Calculated properties

1. trigonal W2C [P-31m], Li impurity, rich limits set by the pure elements or spontaneous vacancies, ignoring other compounds: RPBE on r²SCAN geometries (remark: the same calculation in r2SCAN missed its lab check) equilibrium activation energy of diffusion by W vacancies, from its most stable site (W-rich) 4.35 eV, equilibrium activation energy of diffusion by W vacancies, from its most stable site (C-rich) 4.30 eV
2. hexagonal WC [P-6m2], Pt impurity, rich limits set by the pure elements or spontaneous vacancies, ignoring other compounds: r²SCAN (remark: this method missed its lab check) equilibrium activation energy of diffusion by W vacancies, from its most stable site (W-rich) 9.65 eV, equilibrium activation energy of diffusion by W vacancies, from its most stable site (C-rich) 9.19 eV
3. tetragonal WSi2 [I4/mmm], Hf impurity, rich limits set by the pure elements or spontaneous vacancies, ignoring other compounds: RPBE on r²SCAN geometries (remark: the same calculation in r2SCAN missed its lab check; may not be converged with the cell's size; this route is in doubt) equilibrium activation energy of diffusion by W vacancies, from its most stable site (W-rich) 9.19 eV, equilibrium activation energy of diffusion by W vacancies, from its most stable site (Si-rich) 8.28 eV